First-principles data

[r2SCAN with semicore states] amorphous mixed oxide of indium, gallium and zinc in the atomic proportions 2:1:3, Zn atom (bonded to 4 O at 1.92 to 2.03 Å), defect-free, quenched sample 5 (remark: such values missed their lab check; a learned potential made the glass): ⁶⁷Zn quadrupole coupling C_Q (eQV_zz/h) = 25.0 MHz
[HSE06 on r2SCAN geometries] amorphous In-Ga-Zn oxide (In:Ga:Zn = 3:1:2), Zn atom (bonded to 4 O; 3.83 Å from the defect) at interstitial H (charge +1; as a hydroxyl; nearest metals In at 2.5 Å, Ga at 2.5 Å, In at 2.6 Å, In at 2.7 Å and Zn at 2.8 Å) (remark: such values missed their lab check; a learned potential made the glass; the sign means little, as η is near 1): ⁶⁷Zn quadrupole coupling C_Q (eQV_zz/h) = -18.9 MHz
[LAK on r2SCAN geometries] amorphous indium zinc oxide with an atomic In:Zn ratio of 1:5, Zn atom (bonded to 3 O at 1.86 to 1.88 Å), defect-free, quenched sample 6 (remark: such values missed their lab check; a learned potential made the glass): ⁶⁷Zn quadrupole coupling C_Q (eQV_zz/h) = 56.5 MHz
[LAK on r2SCAN geometries] amorphous Ga-Zn oxide (Ga:Zn = 1:5), Zn atom (bonded to 4 O; 3.85 Å from the defect) at an O vacancy (charge +2; the missing O was bonded to 2 Ga and 1 Zn; nearest metals Ga at 1.9 Å, Zn at 2.2 Å, Zn at 3.3 Å, Zn at 3.5 Å and Zn at 3.5 Å) (remark: such values missed their lab check; a learned potential made the glass; includes a lasting rearrangement of the glass): ⁶⁷Zn quadrupole coupling C_Q (eQV_zz/h) = 30.6 MHz
[LAK on r2SCAN geometries] amorphous gallium zinc oxide with an atomic Ga:Zn ratio of 1:1, Zn atom (bonded to 4 O at 1.97 to 1.98 Å), defect-free, quenched sample 5 (remark: such values missed their lab check; a learned potential made the glass): ⁶⁷Zn quadrupole coupling C_Q (eQV_zz/h) = 6.8 MHz
[LAK on r2SCAN geometries] amorphous gallium zinc oxide with an atomic Ga:Zn ratio of 5:1, Zn atom (bonded to 4 O; 2.87 Å from the defect) at interstitial H (charge +1; as a hydroxyl; nearest metals Ga at 2.4 Å, Ga at 2.4 Å, Ga at 2.8 Å, Zn at 2.9 Å and Ga at 3.0 Å) (remark: such values missed their lab check; a learned potential made the glass; the sign means little, as η is near 1): ⁶⁷Zn quadrupole coupling C_Q (eQV_zz/h) = 16.6 MHz
[LAK on r2SCAN geometries] amorphous mixed oxide of indium, gallium and zinc in the atomic proportions 1:3:6, Zn atom (bonded to 4 O; to 5 O without the defect; 3.15 Å from the defect) at an O vacancy (charge +2; the missing O was bonded to 2 Ga and 1 Zn; nearest metals Ga at 1.8 Å, Zn at 1.9 Å, Ga at 2.7 Å, In at 3.1 Å and Zn at 3.1 Å) (remark: such values missed their lab check; a learned potential made the glass): ⁶⁷Zn quadrupole coupling C_Q (eQV_zz/h) = -15.4 MHz
[LAK on r2SCAN geometries] amorphous mixed oxide of indium, gallium and zinc in the atomic proportions 2:1:2, Zn atom (bonded to 5 O; 4.00 Å from the defect) at an O vacancy holding one H (charge -1; as H on metal; the missing O was bonded to 1 In, 1 Ga and 1 Zn; nearest metals Ga at 1.8 Å, Zn at 1.9 Å, Zn at 2.5 Å, In at 2.7 Å and Ga at 3.6 Å) (remark: such values missed their lab check; a learned potential made the glass; it may ionize in a larger cell; metals trap two of the electrons, and in HSE06 such forms are almost never as stable as charge +1): ⁶⁷Zn quadrupole coupling C_Q (eQV_zz/h) = 17.0 MHz
[HSE06 on r2SCAN geometries] amorphous indium zinc oxide with an atomic In:Zn ratio of 1:2, Zn atom (with a share of the trapped electrons; neighbours O at 1.96, 1.99 and 2.00 Å; nearest metal Zn at 2.72 Å; 3.24 Å from the defect) at an O vacancy holding one H (charge -1; as H on metal; the missing O was bonded to 2 In and 2 Zn; nearest metals Zn at 1.9 Å, In at 2.1 Å, In at 2.3 Å, Zn at 2.7 Å and Zn at 3.2 Å) (remark: such values missed their lab check; a learned potential made the glass; it may ionize in a larger cell; metals trap two of the electrons, and in HSE06 such forms are almost never as stable as charge +1): ⁶⁷Zn quadrupole coupling C_Q (eQV_zz/h) = -7.0 MHz, ηQ = 0.33
[HSE06 on r2SCAN geometries] amorphous gallium zinc oxide with an atomic Ga:Zn ratio of 1:2, Zn atom (bonded to 4 O; to 5 O without the defect; 2.33 Å from the defect) at an O vacancy holding one H (charge +1; as H on metal; the missing O was bonded to 1 Ga and 3 Zn; nearest metals Ga at 1.7 Å, Zn at 2.2 Å, Zn at 2.3 Å, Zn at 2.6 Å and Zn at 3.4 Å) (remark: such values missed their lab check; a learned potential made the glass): ⁶⁷Zn quadrupole coupling C_Q (eQV_zz/h) = -27.2 MHz
[r²SCAN] amorphous indium zinc oxide with an atomic In:Zn ratio of 1:3, Zn atom (bonded to 4 O; 2.92 Å from the defect) at an O vacancy with one H 3.2 Å away (charge -1; as H on metal; the missing O was bonded to 4 Zn; the metals nearest to the vacant site are Zn at 1.5 Å, Zn at 1.6 Å, Zn at 2.0 Å, Zn at 2.7 Å and Zn at 3.2 Å) (remark: such values missed their lab check; a learned potential made the glass; it may ionize in a larger cell; metals trap two of the electrons, and in HSE06 such forms are almost never as stable as charge +1): ⁶⁷Zn quadrupole coupling C_Q (eQV_zz/h) = 17.3 MHz, ηQ = 0.68
[HSE06 on r2SCAN geometries] amorphous mixed oxide of indium, gallium and zinc in the atomic proportions 1:2:1, Zn atom (bonded to 4 O; 3.55 Å from the defect) at interstitial H (charge +1; as a hydroxyl; nearest metals Zn at 2.4 Å, Ga at 2.4 Å, In at 2.6 Å, In at 2.6 Å and In at 2.7 Å) (remark: such values missed their lab check; a learned potential made the glass): ⁶⁷Zn quadrupole coupling C_Q (eQV_zz/h) = 16.6 MHz
[HSE06 on r2SCAN geometries] amorphous mixed oxide of indium, gallium and zinc in the atomic proportions 1:1:2, Zn atom (with a share of the trapped electrons; neighbours O at 1.97, 2.01 and 2.49 Å; nearest metal Ga at 2.58 Å; 1.67 Å from the defect) at an O vacancy with one H 2.2 Å away (charge -1; as H on metal; the missing O was bonded to 2 Ga and 1 Zn; the metals nearest to the vacant site are Ga at 1.6 Å, Zn at 1.7 Å, Ga at 2.7 Å, Zn at 3.1 Å and Zn at 3.2 Å) (remark: such values missed their lab check; a learned potential made the glass; metals trap two of the electrons, and in HSE06 such forms are almost never as stable as charge +1; includes a lasting rearrangement of the glass; the sign means little, as η is near 1): ⁶⁷Zn quadrupole coupling C_Q (eQV_zz/h) = 29.8 MHz, ηQ = 0.96
[HSE06 on r2SCAN geometries] amorphous indium zinc oxide with an atomic In:Zn ratio of 2:1, Zn atom (bonded to 5 O; 3.98 Å from the defect) at an O vacancy (charge +2; the missing O was bonded to 4 In; nearest metals In at 2.3 Å, In at 2.4 Å, In at 2.5 Å, In at 2.8 Å and Zn at 3.4 Å) (remark: such values missed their lab check; a learned potential made the glass): ⁶⁷Zn quadrupole coupling C_Q (eQV_zz/h) = 18.6 MHz
[r²SCAN] amorphous mixed oxide of indium, gallium and zinc in the atomic proportions 5:1:6, Zn atom (bonded to 5 O; 3.46 Å from the defect) at interstitial H (charge -1; as a hydroxyl; nearest metals Ga at 2.4 Å, In at 2.5 Å, Ga at 2.5 Å, Zn at 2.6 Å and Zn at 2.6 Å) (remark: such values missed their lab check; a learned potential made the glass; it may ionize in a larger cell; metals trap two of the electrons, and in HSE06 such forms are almost never as stable as charge +1; includes a lasting rearrangement of the glass): ⁶⁷Zn quadrupole coupling C_Q (eQV_zz/h) = -26.0 MHz, ηQ = 0.37